Calculated properties

| Formula | System | Functional | Remark | Binding energy (positive if bound) relative to interstitial H 5.0 Å into the amorphous InGaZnO$_{4}$, Fermi level at the CBM of amorphous InGaZnO$_{4}$ [eV] |
|---|---|---|---|---|
| N on O's site with added H near the interface of amorphous SiO2 on amorphous InGaZnO4 (model 2) | 6.4 Å into the amorphous InGaZnO4 from interface 1 | HSE | one site in one model; its depth differs with its charge; not checked against measurements | 0.48 |